Task: estimate the r2SCAN meta-GGA result for Cr₂MnMo₃V₆ (Cmmm, No. 65).
Answer: longest Mn–X distance (X = first-shell neighbor) 2.535 Å

Task: estimate the r2SCAN meta-GGA result for beta-MnB ((100) in-plane biaxial strain of -1%).
Answer: longest Mn–X distance (X = first-shell neighbor) 2.207 Å and perpendicular strain ε⊥ along the (100) normal 0.827 %

Q: What does r2SCAN meta-GGA give for Pt₅Mn (Cmmm, No. 65)?
A: The longest Mn–X distance (X = first-shell neighbor) is 2.785 Å.